Computed values

ZrTe [P63mc] by r²SCAN+SOC (remark: doubtful: it includes the strain energy of another functional's geometry) -> energy per atom referenced to the P-6m2 structure 578.5 meV per atom
HfTe [P63mc, hexagonal] by MS-PBEl -> energy per atom referenced to the P-6m2 structure 531.6 meV per atom
ZrSe [P63mc, hexagonal] by PBEsol -> energy per atom referenced to the P-6m2 structure 606.3 meV per atom
HfSe [F-43m, cubic] by RPA@r²SCAN -> energy per atom referenced to the P-6m2 structure 960.3 meV per atom
RuB (ruthenium monoboride) [Immm, orthorhombic] by PET-OMat-S (machine-learned potential) -> energy per atom referenced to the P-6m2 structure 12.94 meV per atom
HfS (hafnium monosulfide) [I41md, tetragonal] by PBEsol -> energy per atom referenced to the P-6m2 structure 20.46 meV per atom
ZnMgO2 [R-3m, rhombohedral] by PET-MAD-S 1.6 (machine-learned potential) -> energy per atom referenced to the P-6m2 structure -3.54 meV per atom
TiZrN2 [R-3m, rhombohedral] by HSE06 (remark: doubtful: it includes the strain energy of another functional's geometry) -> energy per atom referenced to the P-6m2 structure -77.36 meV per atom